Computed values

r2SCAN ΔSCF on r2SCAN+rVV10 geometries predicts that a C atom (bonded to H and C, and to 2 Ir of the surface) of intact adsorbed C2H2 on Ir(111), with a quarter layer of O in fcc hollows (2×2) (coverage 0.98 per nm²) (remark: not checked against measurements; a bond of the surface opens) has a C 1s core-level shift relative to C bonded to H and C in gas-phase C2H2 (adsorbate-free surface's work function added) of -2.29 eV, an initial-state part of the C 1s shift (relative to C bonded to H and C in gaseous C2H2, after adding the adsorbate-free surface's work function) of 1.91 eV and a final-state (screening) part of the C 1s shift (relative to C bonded to H and C in gaseous C2H2, after adding the adsorbate-free surface's work function) of -4.20 eV.

HISS + transition-state theory with a kT/h prefactor predicts that Al2O3/Al0.25Ga0.75N(0001) interface with a nearby nitrogen vacancy (0.9 Å into the Al0.25Ga0.75N from interface 2, the N face, (000-1), of Al0.25Ga0.75N against Al2O3, total charge +2, reaction: H in the N vacancy → the vacancy + H on a nearby anion) (remark: one path at one site in one model; not checked against measurements) has a log₁₀ of the forward reaction rate (s⁻¹) including zero-point energy at 125 °C of -13.8 and a log₁₀ of the forward reaction rate (s⁻¹) including zero-point energy at 400 °C of -2.7.